Formula	Symmetry	Method	Remark	Mixing enthalpy with respect to I4/mmm YC₂ and I4/mmm LaC₂ [meV/atom]
LaY₃C₈	Immm, no. 71	vdW-DF2	doubtful: it includes the strain energy of another functional's geometry	29.59